r2SCAN ΔSCF on r2SCAN+rVV10 geometries gives a C atom (bonded to 3 H and C; one of 2 alike) of intact adsorbed iPrOH on bare Mo(110) (coverage 0.89 per nm²) (remark: not checked against measurements; the hole is probably overscreened in this small cell) a core-level C 1s binding-energy shift (relative to C bonded to 3 H and C in gaseous iPrOH, after adding the adsorbate-free surface's work function) of -0.37 eV and a final-state (screening) part of the C 1s shift (relative to C bonded to 3 H and C in gaseous iPrOH, after adding the adsorbate-free surface's work function) of -1.96 eV.
r2SCAN with semicore states gives an In atom (bonded to 4 O at 2.02 to 2.18 Å) in amorphous InGaZnO4 (cooled at 3 K/ps) (defect-free, quenched sample 2) (remark: such values missed their lab check, which had only other elements; a learned potential made the glass) a ¹¹⁵In nuclear quadrupole coupling constant (C_Q) of -437 MHz.
r²SCAN gives an O atom (bonded to 2 Ga and 2 Zn; to 2 Ga and 1 Zn without the defect; 3.13 Å from the defect) at an O vacancy holding one H (charge -1; as H on metal; the missing O was bonded to 1 In, 1 Ga and 1 Zn; nearest metals Zn at 1.8 Å, In at 2.3 Å, Ga at 2.8 Å, Zn at 3.2 Å and Ga at 3.5 Å) in amorphous In-Ga-Zn oxide (In:Ga:Zn = 1:3:2) (remark: such values missed their lab check; a learned potential made the glass; metals trap two of the electrons, and in HSE06 such forms are almost never as stable as charge +1; includes a lasting rearrangement of the glass) a ¹⁷O C_Q of 4.34 MHz and an asymmetry parameter of the nuclear quadrupole interaction of 0.20.
LC-ωPBE-D3(BJ)/SMD//B3LYP-D4 gives the aqueous cleavage of the Si-N bond of Si(CH2SiH3)(OH)2-NHSiH3 (a cluster model of SiCN) by H3PO4 (3 further explicit waters, etchant at 1 mol/L, associative path) (remark: this method missed its lab check; the change with temperature is unreliable; ωB97M-V's Si-N barriers are far below those from measured etch rates) a log10 of the pseudo-first-order Eyring rate constant per bond in s⁻¹ at 80 °C and 1 mol/L etchant of 5.3 and a log10 of the pseudo-first-order Eyring rate constant per bond in s⁻¹ at 160 °C and 1 mol/L etchant of 4.6.
LAK + defect scattering theory gives off-center P on Sc's site in Al3Sc (Pm-3m) (remark: not checked against measurements) a dρ_0/dc (c → 0) of 16.0 μΩ cm per at.%.
HSE gives an O vacancy occupied by a single H atom in amorphous In-Ga-Zn-O (In:Ga:Zn = 1:2:1) (mean over sites, Fermi level at the conduction band minimum, against ½O2 and ½H2) (remark: a learned potential made the glass; not checked against measurements) a defect formation energy, q = +1 of 3.25 eV.
r2SCAN + spin-orbit coupling + Boltzmann transport gives Mo2CoB2 (Immm) (remark: the same calculation in r2SCAN missed its lab check) an a-axis phonon-limited resistivity at 295 K of 21.1 μΩ-cm, an electron-phonon resistivity at 295 K along [010] of 16.4 μΩ-cm, a ρc(295 K), phonon-limited of 27.1 μΩ-cm and a ρph,avg at 295 K (average over directions) of 20.6 μΩ-cm.
ωB97M-V/SMD//B3LYP-D4 with no outer waters gives the solute C6H8O7 in liquid H2O (singlet, protonated at alcohol O and carboxyl O ×3; ligand, in any protonation state: citrate) an energy of the highest occupied molecular orbital of -10.718 eV, a LUMO energy (may be a diffuse state) of 0.805 eV, a continuum solvation energy of -93.7 kJ/mol and a dipole moment of 6.27 D.